Within r²SCAN, Ti5Al2CN2 [R3m] is found to have a ΔE_f of -1.24 eV/atom.
As measured, Bi2Se3 (R-3m) has a density of 7.67 g/cm³ and a cohesive energy of 2.62 eV per atom (heats of formation). Within r2SCAN+rVV10, orthorhombic Bi2Se3 [Pnma] is found to have a D_calc of 7.65 g/cc, an energy above the convex hull of competing phases of 11 meV atom⁻¹ and a crystal binding energy relative to isolated atoms of 3.07 eV/atom.
Within derived from displacements and Berry phases for the dielectric response (r2SCAN), Zn3Mn9O16 [P-4m2] is found to have a lowest polar phonon frequency of 125 cm^-1.
Within r²SCAN, carlfriesite (CaTe3O8) is found to have a lattice thermal conductivity along the a axis at room temperature from the Boltzmann transport equation with r2SCAN of 3.75 W/(m K), a lattice contribution to the thermal conductivity along b at room temperature (Boltzmann transport, r2SCAN meta-GGA) of 2.67 W/(m K), a r2SCAN BTE lattice thermal conductivity along c at room temperature of 5.40 W/(m K), a phonon mean free path at 50% cumulative lattice thermal conductivity at room temperature (BTE, r2SCAN) of 31.9 nm, an average lattice thermal conductivity κ_L at room temperature without isotope scattering (Boltzmann transport equation, r2SCAN) of 4.11 W/(m K) and a four-phonon (4ph) share of scattering among the phonons responsible for heat transport at room temperature from the Peierls–Boltzmann equation in r2SCAN of 4.7 %.
Within AMSET without the carriers' screening of phonons (r2SCAN's bands fitted to HSE06's, with spin-orbit coupling), Rb2Sn2S3 [I2_13] is found to have a ratio of POP to total scattering rate for holes in the pristine crystal at T = 600 K of 98 %, a thermoelectric power factor (PF) anisotropy ratio, best/worst axis, with hole doping optimized for the best axis (AMSET, T = 600 K) of 1.0, a p-type PF_max (AMSET, best axis, 600 K) of 2.6 μW/(cm K²), a hole conductivity σ_p from AMSET (10¹⁹ holes/cm³, 600 K) of 25 S/cm and an AMSET carrier mobility at a p-type doping level of 10¹⁹ cm⁻³ and T = 600 K of 16 cm2/V·s.
Ga6MoO12 [R-3] was studied in Boltzmann equation in r2SCAN, where its coherence fraction κ_C/(κ_P + κ_C) at room temperature from r2SCAN BTE calculations equals 37.55 %, its ratio of maximum to minimum directional lattice thermal conductivity at room temperature from the Boltzmann transport equation with the r2SCAN functional equals 1.01, its minimum over directions of the lattice thermal conductivity κ_l at room temperature from r2SCAN Boltzmann transport equals 2.96 W/(m K), its average phonon linewidth-to-frequency ratio at room temperature from the Boltzmann transport equation with r2SCAN equals 6.25 % and its κ_l,avg at room temperature (r²SCAN) equals 2.97 W/(m K).
Within r²SCAN, Nb2Pd8Pt [C2/m] is found to have a cell volume per atom of 15.3 Å³ per atom.
a Sb3Te2S2(310) slab [C2/m] was studied in r2SCAN+rVV10, where its surface energy σ equals 0.22 J/m2.
Within r²SCAN, Mn2Ni [Immm] is found to have a total magnetic moment per atom of 0.00 μ_B/atom.
Within r2SCAN+rVV10, with independent particles, YCuIn2 [I4/mmm] is found to have an extinction coefficient κ of the film at a wavelength of 193 nm of 2.13, a film refractive index at 193 nm of 0.97 and a thickness giving an optical density (OD) of 3 at a wavelength of 193 nm of 53 nm.
As measured, ZnIn2Te4 (I-4) has a band gap of 1.4 eV (indirect, photoconductivity). zinc indium telluride [I-4] was studied in r²SCAN, where its calculated VBM–CBM gap equals 1.33 eV.
BaZnOTe [P3m1] was studied in r²SCAN, where its total magnetic moment per atom equals 0.00 μ_B/atom.